First-principles data

r²SCAN+SOC gives a (11-20)-oriented surface of PtAg3 in R-3m (4.2-Å-thick slab) a work function φ of 4.41 eV.
PBEsol predicts that a (010)-oriented surface of Nb3WMo6 in P21/m (8.9-Å-thick slab) has a work function φ of 4.54 eV.